DFT results

1. amorphous In-Zn oxide (In:Zn = 1:1), In atom (bonded to 6 O; 3.49 Å from the defect) at an O vacancy with one H 2.0 Å away (charge -1; as H on metal; the missing O was bonded to 3 In and 1 Zn; the metals nearest to the vacant site are Zn at 1.5 Å, In at 2.0 Å, In at 2.3 Å, In at 2.8 Å and In at 3.0 Å): LAK on r²SCAN geometries (remark: such values missed their lab check, which had only other elements; a learned potential made the glass; it may ionize in a larger cell; metals trap two of the electrons, and in HSE06 such forms are almost never as stable as charge +1) ¹¹⁵In quadrupolar coupling constant C_Q 135 MHz
2. 2H-tungsten diselenide, pair made of O substituting for Se and Ta substituting for W, 2H polytype, at the measured lattice, charge -1, Cs symmetry: DFT-r2SCAN mean O–W distance (defect O to 2 W neighbours) 2.069 Å, total spin moment m_spin 0 μB
3. the reaction CHCHCHC* + O* → CCHCHC* + OH* on Rh(100): harmonic transition-state theory on r²SCAN+rVV10//rev-vdW-DF2 (remark: the same calculation in rev-vdW-DF2 missed its lab check on barriers) 200 °C forward rate constant per site at unit coverages, log10(k/s⁻¹) 3.5, 300 °C forward rate constant per site at unit coverages, log10(k/s⁻¹) 5.1, 400 °C forward rate constant per site at unit coverages, log10(k/s⁻¹) 6.3, common logarithm of the rate constant of the back reaction in s⁻¹ per site, at 300 °C and unit coverages 1.0
4. clean Si(001)-2×1, strained by +3.0% in its plane, neutral Pb atom on Si's site, 2.51 nm² cell: rev-vdW-DF2//r²SCAN+rVV10 (remark: r2SCAN+rVV10 missed its lab check) segregation energy from layer 9 to layer 6, negative if favorable -0.03 eV
5. amorphous InGaZnO4 generated with a cooling rate of 3 K/ps, O atom (bonded to 1 In, 1 Ga and 1 Zn; 2.73 Å from the defect) at an O vacancy holding one H (charge -1; as H on metal; the missing O was bonded to 1 In, 1 Ga and 2 Zn; nearest metals Zn at 1.3 Å, Ga at 1.9 Å, Zn at 1.9 Å, In at 2.6 Å and Ga at 3.2 Å): LAK on r²SCAN geometries (remark: such values missed their lab check; a learned potential made the glass; it may ionize in a larger cell; metals trap two of the electrons, and in HSE06 such forms are almost never as stable as charge +1; the sign means little, as η is near 1) ¹⁷O C_Q 3.95 MHz
6. gas-phase reaction InMeCl2 → InCl2 + Me: a collision-limit estimate on ωB97M-V//PBE0-D3(BJ) (remark: not checked against measurements) common logarithm of an upper bound on the high-pressure-limit rate constant in s⁻¹ at 200 °C -11.8, common logarithm of an upper bound on the high-pressure-limit rate constant in s⁻¹ at 300 °C -6.6, common logarithm of an upper bound on the high-pressure-limit rate constant in s⁻¹ at 400 °C -3.0
7. Mg3CdTe4 (space group P-43m), Sn on Te's site, an ordered alloy: r²SCAN+rVV10 d_min(Sn–Te), q = +4 2.97 Å, distance of the Sn atom from the lattice site, charge +4 2.10 Å, d_min(Sn–Cd), q = +2 2.83 Å, distance of the Sn atom from the lattice site, charge +2 2.00 Å
8. La-doped HfO2/SiO2/Si(001), added Cl atom (bonded to 1 Si at 2.04 Å; 1.3 Å into the amorphous SiO2 from the Si/SiO2 interface at the channel's lower face) at a Si dangling bond (backed by two Si and one O) with added Cl (charge 0; 0.4 Å into the amorphous SiO2 from the Si/SiO2 interface at the channel's lower face) in a stack: PBEsol ΔSCF on HSE06 geometries (remark: atoms' shifts narrowly missed their lab check; one small model of the interface) Cl 2p3/2 peak position in binding energy (zero at the Si VBM, one-point experimental calibration) 198.95 eV
9. zirconium disilicide (space group Cmcm, no. 63), Co diffusion via vacancies, on Zr's site, paired with a vacancy of Zr, axes c < a < b: PBEsol on r²SCAN geometries (remark: not checked against measurements) solute–vacancy binding energy (positive = attractive) 0.75 eV
10. 4H-silicon carbide, pair made of As substituting for Si and B substituting for C, 4H polytype, charge +1, spin 1/2, on the quasi-cubic site of C and the quasi-cubic site of Si, about C1 symmetry, nucleus: Si with 4 C at 1.88 to 1.91 Å, 4.77 Å from the atom with the most spin: DD-PBE0 on HSE06 geometries (remark: probably depends on the cell's size; rough, as it's sensitive to the k-mesh; the isotropic part lacks core polarization) ²⁹Si a_iso 9.93 MHz, anisotropic ²⁹Si hyperfine constant b (A∥ = a + 2b) -3.36 MHz
11. vapor-phase GeH2 insertion into a bond of TiI4 producing Ti(GeH2I)I3: ωB97X-D3(BJ) reacting Ti-I bond length in reactant 1 2.49 Å, MBO(Ti–I) for the reacting bond in the first reactant 1.33, Hirshfeld stockholder charge of the first reactant's titanium atom 0.17 e
12. gaseous Ta(GeH2I)I4: ωB97X-D3(BJ) total dipole moment 1.38 D
13. wurtzite aluminum nitride (space group P63mc, no. 186), pair made of Ge substituting for Al and a vacant N site, net spin 0 μB at charge +2 and 1 μB at charge +1: DD-r²SCAN (remark: such values missed their lab check) E_rel (q = +2, from the q = +1 geometry) 0.98 eV, HR factor, q = +2, starting at the q = +1 geometry 31, effective phonon energy ħΩ in charge state +2, along the +2/+1 configuration coordinate 27 meV, E_rel (q = +1, from the q = +2 geometry) 1.11 eV, HR factor, q = +1, starting at the q = +2 geometry 29, effective phonon energy ħΩ in charge state +1, along the +2/+1 configuration coordinate 34 meV
14. adsorbed BH2OC(CH3)(CHC(CH3)(O)) on Ir(100): optB88-vdW//rev-vdW-DF2 (remark: the same calculation in rev-vdW-DF2 missed its lab check on binding energies; a bond is so stretched that an adsorbate may be little more than its pieces; a lower, chelated state may have been missed; some starts fell apart, so it may be short-lived) adsorption Gibbs free energy ΔG_ads(T, p) at T = 200 °C and p = 10 Pa, harmonic approximation -0.79 eV, adsorption Gibbs free energy ΔG_ads(T, p) at T = 300 °C and p = 10 Pa, harmonic approximation -0.48 eV, adsorption Gibbs free energy ΔG_ads(T, p) at T = 400 °C and p = 10 Pa, harmonic approximation -0.18 eV
15. reaction Ru(hfac)2(CO)2(g) + 11 HCHO(g) → Ru(s) + 3 C2H4(g) + 17 CO(g) + 12 HF(g), hfac: hexafluoroacetylacetonate: ωB97M-V with measured sublimation enthalpies (remark: this method missed its lab check) ΔrH(298 K) -1.74 eV
16. the aqueous cleavage of the Si-O bond of SiF3-OAl(OH)2(H2O) (a cluster model of a silicate of Al) by acid hydrolysis with H3O⁺, 3 further explicit waters, etchant at 1 mol/L, associative path: r²SCAN-D4/SMD//B3LYP-D4 (remark: this method missed its lab check; the metal has fewer neighbors than in many solids, so may react far more easily than its film; the metal may hold too few waters; forms with a further bridge, which can be much lower, were left out) Gibbs free energy barrier at 25 °C (largest rise from the reactants or any preceding minimum) 36.5 kJ/mol, decadic logarithm of the Eyring–Polanyi rate per bond in s⁻¹ at 25 °C with etchant at 1 mol dm⁻³ 6.4